Computed values

Crystal & Symmetry & Case & Theory & Remark & Result \\
\hline
CaGa2As2 & P63/mmc & holes & HSE06 + SOC & - & Seebeck coefficient at 900 K (doping 1e+18 per cm³) 137 μV/K; Seebeck coefficient at 900 K (doping 1e+19 per cm³) 231 μV/K; Seebeck coefficient at 900 K (doping 1e+20 per cm³) 95 μV/K \\
Au2AsP2 & C2/m & holes & r²SCAN + SOC & The undoped crystal's own electrons and holes change the coefficient by 10 μV/K or more up to 10²⁰ per cm³ at 300 K, up to 10²⁰ at 600 K and up to 10²⁰ at 900 K, and the second set's often at heavier doping and lower temperature too. Those values, of which some even have their sign reversed, hang on the overlap, and on giving electrons and holes the same relaxation time. r2SCAN can close a real gap. HSE06 gives these bands no gap & highest power factor over relaxation time (300 K) 9.0 ×10¹⁰ W/(m K² s); highest power factor over relaxation time (600 K) 22 ×10¹⁰ W/(m K² s); highest power factor over relaxation time (900 K) 33 ×10¹⁰ W/(m K² s) \\
MgGaRhO4 & P4122 & - & r2SCAN & - & vibrational free energy (50 K) 74 meV/atom; vibrational free energy (100 K) 73 meV/atom; vibrational free energy (200 K) 67 meV/atom; vibrational free energy (298 K) 55 meV/atom; vibrational free energy (600 K) -18 meV/atom; vibrational free energy (1000 K) -169 meV/atom \\
Ag2SeO3 & P21/c & - & r2SCAN & - & highest phonon frequency 765 cm-1; highest longitudinal phonon frequency at gamma 757 cm-1; mean phonon frequency 255 cm-1; Debye temperature of the mean phonon frequency 489 K; widest phonon gap 196 cm-1; zero point energy 47.4 meV/atom \\
ThCr2Si2-type BaCo2As2 & - & Ba 3d core level, reference: barium, in space group 229 & r2SCAN & - & binding energy from the Fermi level 779.96 eV; binding energy shift -0.54 eV; initial state part of the shift -0.91 eV; screening part of the shift 0.37 eV \\
ordered Hf0.5Ti0.5S2 & C2/m & - & r²SCAN+rVV10 & - & mean on site force constant (Hf) 192 N/m; mean on site force constant (Ti) 131 N/m; mean on site force constant (S) 135 N/m \\
In2TeSe2 & I41md & - & r²SCAN+rVV10 & - & rms displacement along one axis at 298 K (In) 0.151 Å; rms displacement along one axis at 298 K (Te) 0.195 Å; rms displacement along one axis at 298 K (Se) 0.147 Å \\
Na3AuO2 & P42/mnm & - & r2SCAN & - & isochoric specific heat at 298 K 0.437 J/(g K) \\
PbS2 & I4/mcm & electrons & r²SCAN + SOC & The undoped crystal's own electrons and holes change the coefficient by 10 μV/K or more up to 10¹⁹ per cm³ at 300 K, up to 10¹⁹ at 600 K and up to 10²⁰ at 900 K, and the second set's often at heavier doping and lower temperature too. Those values hang on the gap, and on giving electrons and holes the same relaxation time. r2SCAN usually makes a gap too narrow. HSE06 gives these bands a gap of 0.25 eV & Seebeck coefficient at 900 K (doping 1e+18 per cm³) -50 μV/K; Seebeck coefficient at 900 K (doping 1e+19 per cm³) -96 μV/K; Seebeck coefficient at 900 K (doping 1e+20 per cm³) -156 μV/K; Seebeck coefficient at 900 K (doping 1e+21 per cm³) -52 μV/K \\
BiSb3S6 & P21/m & - & r²SCAN+rVV10 & - & highest phonon frequency 352 cm-1 \\
3R-WS2 & R3m & - & r²SCAN+rVV10 & - & thermal pressure at 300 K (a) 1.8 MPa/K; thermal pressure at 300 K (b) 1.8 MPa/K; thermal pressure at 300 K (c) 0.55 MPa/K \\
AuIrS2 & P63/mmc & - & r2SCAN & - & electronic permittivity 10.8; ionic permittivity 0.27; refractive index 3.29; birefringence 0.185; reflectance below the gap 0.285; electronic polarisability 14.1 Å³ per formula unit \\